Simulation summary

r²SCAN+D3(BJ) run on 3R-WS2 (R3m), sheet, 2 layers finished: cleavage energy Ecl = 0.47 J m⁻²